Si(111):H (1 H per top Si), etch step (*Si)Si(OH)3 + H2O(g) → *SiH + Si(OH)4(g) (H2O breaking the last Si-Si back bond; once the site has reacted with 2 H2O), periodic slab with a lateral area of 1.15 nm²
functional: rev-vdW-DF2//r²SCAN+rVV10
remark: r2SCAN+rVV10 missed its lab check on barriers
activation energy from the adsorbed state: 1.37 eV
transition-state energy relative to the separated reactants: 0.88 eV

non-crystalline SiO₂ with free OH at an areal density of 1.4 nm⁻², etch step (*O)2SiF2 + Cl2(g) → (*O)SiClF2 + *OCl (Cl2 breaking the Si-O back bond; once the site has reacted with 1 HF), at the Si atom initially bonded to two F (1.58, 1.58 Å) and two O (1.59, 1.60 Å), 1.59 Å bond cleaved, 1.45 nm² surface cell
functional: HSE06-D3(BJ)//r²SCAN+rVV10 with a ωB97M-V cluster correction
remark: r2SCAN+rVV10 missed its lab check on barriers; a lower path may exist; one patch of a glass that a learned potential made; one site of one small amorphous model; the surface is metastable, as it has a lower form
activation energy from the adsorbed state: 3.65 eV
transition-state energy relative to the separated reactants: 3.26 eV
Ea,rev: 2.05 eV
ΔE‡_overall (maximum of Ej − Ei with state j after state i): 3.65 eV